First-principles data

crystal; symmetry; system; functional; remark; result
Hg2MgS3; Cm; chemically ordered, Cm; DFT (PBEsol); -; ΔE_f -0.58 eV atom⁻¹
Pb2CsF5; I4/mmm; -; DFT (LDA); doubtful: it includes the strain energy of another functional's geometry; ΔE_f -2.56 eV atom⁻¹
Cu2Mn2N; P4/mmm; -; DFT (r2SCAN); -; magnetic moment per atom 1.45 μB per atom
GaCu2Pt2; R-3m; -; DFT (r2SCAN); -; cell volume per atom 13.9 Å³ per atom
Fe2CrCSn; P4/mmm; -; hybrid DFT (HSE06); -; magnetic moment per atom 1.38 μB per atom
LaSeCl; Pnma; -; hybrid DFT (HSE06); -; calculated minimum vertical band gap 2.128 eV
Cu4KS3; P4/mmm; ε_biax = -2% in the (001) plane; DFT (LDA); -; D(E) averaged from about 0.2 eV below to about 0.2 eV above E_F 0.441 states/eV per atom
PtPd3CoCu5; Pmm2; -; MACE-MPA-0 (machine-learned potential); -; K_0 147 GPa
NiCu4Pt2Rh; I4/mmm; ε_biax = -1% in the (001) plane; PET-OMat-S (machine-learned potential); -; cell volume per atom 13.0 Å³ per atom
ZrHf5O3; R3; -; MACE-MPA-0 (machine-learned potential); without LO-TO splitting; top zone-centre optical mode 322 cm⁻¹
Al3WCo2; P-4m2; -; AM05; -; D(E) averaged from about 0.2 eV below to about 0.2 eV above E_F 0.940 states/eV per atom
Cu2AgCl4; P-42m; at a pressure of 4 GPa; PBEsol+DMFT; -; calculated bandgap 0.00 eV